Task: estimate the B1WC result for InAlS2Se (space group Cmc21).
Answer: calculated bandgap 2.62 eV